| crystal | space group | case | theory | remark | result |
|---|---|---|---|---|---|
| As2SSe2 | R-3m | sheet, 1 layer | TM | - | electron affinity (EA) 4.4 eV |
| FrCrSe2 | R3m | (11-20) surface, 7.7 Å film | rMGGAC | doubtful | maximum spin magnetic moment on a single atom 3.109 Bohr magnetons |
| tetragonal MnFe₂Ni₃ intermetallic | P4/nmm, tetragonal | - | SevenNet-0 (machine-learned potential) | - | VRH shear modulus G 46.83 GPa; VRH Young's modulus 124.0 GPa; C11 139.7 GPa; C12 81.95 GPa; C13 119.4 GPa; C33 207.3 GPa |
| TaW8 | I4/mmm | - | optPBE-vdW | doubtful | electronic DOS in a window of about ±0.4 eV centered on the Fermi energy 0.465 states/eV per atom |